We ran r2SCAN on HSE06 geometries on the (N_{O}–N_{O}) defect complex in baddeleyite-type hafnium(IV) oxide (charge +1, spin 1/2, on the O site with 3 Hf at a mean 2.08 Å and the O site with 3 Hf at a mean 2.08 Å, about C1 symmetry, nucleus: Hf with 6 O at 2.05 to 2.25 Å and 1 N at 2.19 Å, 2.19 Å from the atom with the most spin) and found that its net spin on the atom (in its Voronoi cell) is 0.005 electrons.
We ran PBEsol on HSE06 geometries on the (v_{Si}–C_{Si}) defect complex in 4H-carborundum (4H polytype, charge -2, spin 1, on the hexagonal site of Si and the quasi-cubic site of Si, about C1 symmetry, nucleus: Si with 4 C at 1.83 to 1.93 Å, 3.53 Å from the atom with the most spin) and found that its net spin on the atom (in its Voronoi cell) is 0.012 electrons.
When interstitial vanadium (V, which isn't a vacancy) in diamond cubic Si (space group Fd-3m) (charge +2, spin 3/2, about Td symmetry, nucleus: Si with 4 Si at 2.36 to 2.42 Å and 1 V at 2.76 Å, 2.76 Å from the atom with the most spin, mean of 6 alike) is calculated with HSE, the net spin on the atom (in its Voronoi cell) is 0.060 electrons and the net p spin on the atom (in its PAW sphere) is 0.019 electrons.
We ran HSE on the point defect Fᵢ in low quartz (silicon(IV) oxide) (charge 0, spin 1/2, about C1 symmetry, nucleus: F with 1 Si at 1.62 Å, part of the defect, 3.64 Å from the atom with the most spin) and found that its net spin on the atom (in its Voronoi cell) is 0.003 electrons and its net p spin on the atom (in its PAW sphere) is 0.003 electrons.
When C on Si's site next to O on N's site in β-Si3N4 (space group P63/m) (charge -2, spin 1/2, on the N site with 3 Si at a mean 1.74 Å, about C1 symmetry, nucleus: Si with 4 N at 1.72 to 1.77 Å, 3.04 Å from the atom with the most spin) is calculated with DD-PBE0 on HSE06 geometries, the net spin on the atom (in its Voronoi cell) is 0.023 electrons.